Calculated properties

| formula | symmetry | case | method | remark | result |
|---|---|---|---|---|---|
| Cs6PdGe2S8 | P-1 | - | rev-vdW-DF2 | - | net spin moment 0.00 μB per atom |
| Co4SiO8 | F-43m | - | r2SCAN+U | - | net spin moment 0.00 μB per atom |
| Bi6UO12 | R-3 | (11-20) surface | r2SCAN meta-GGA | - | γ_surf 0.26 J/m2 |
| TiW2Os | F-43m | - | r2SCAN, from the optical spectrum | - | ω_p,intra 3.39 eV |
| CoTiN2 | I-42d | - | r2SCAN meta-GGA | - | formation energy from the elements -0.86 eV atom⁻¹ |
| NiPtO3 | R-3 | temperature: 300 | HSE06 hybrid DFT | without scattering by spins | largest eigenvalue of the κ_l tensor at room temperature (HSE06 + BTE) 28.51 W/(m K); mean phonon thermal conductivity κ_ph at room temperature for isotopically pure material (Boltzmann transport, HSE06) 24.75 W/(m K); κ_ph(300 K) along a from HSE06 Boltzmann transport calculations 28.51 W/(m K); lattice thermal conductivity along the b axis at room temperature from the Boltzmann transport equation with HSE06 28.51 W/(m K); BTE-predicted c-direction phonon thermal conductivity κ_ph at room temperature in HSE06 16.29 W/(m K) |
| RbHg2GaO4 | P42/n | (110) surface | r2SCAN meta-GGA | may be polar | γ_surf 0.61 J/m2 |
| BaIrSi3 | I4mm | - | r2SCAN meta-GGA | - | elastic shear modulus 57 GPa; Young's modulus of elasticity 146 GPa |
| β-PbO2 | P42/mnm | (110) surface | r2SCAN meta-GGA | - | VBM depth below vacuum 7.79 eV |
| TlAuGeTe3 | P4/mcc | - | r2SCAN meta-GGA | - | ρ 7.07 g/cc; signed distance to the hull of all other phases (positive above) 6 meV/atom; E_coh 2.87 eV atom⁻¹ |
| Na2CuVO4 | Pmn21 | - | HSE06 hybrid DFT | - | net spin moment 0.00 μB per atom |
| TlAlO3 | Pnma | temperature: 300, bands: hse06, carriers: electrons, doping: 19 | strained cells' stresses (r2SCAN) | - | longitudinal modulus used as AMSET input 339 GPa |